DFT results

Task: estimate the PBEsol result for TiNi5Al4 in P4/mmm (remark: without LO-TO splitting).
Answer: highest-frequency Γ mode without LO–TO splitting 364 cm⁻¹

Task: estimate the r2SCAN result for RhGaS in #31 (uniaxial strain ε = +1% along [010]).
Answer: lowest ω_opt(Γ) (< 0 if imaginary) 85.60 cm⁻¹

Q: What does r²SCAN+D3(BJ) give for TlSiS3 in #162 (biaxially strained by +1.5% in the (0001) plane)?
A: The energy difference ΔE with respect to the unstrained lattice is 4.110 meV/atom and the mean biaxial stress (tension positive) is 1.885 GPa.

Q: What does rVV10 give for Ba4BiTeSBr in #119?
A: The directionally averaged hole effective mass (harmonic mean) is 0.330 m_e.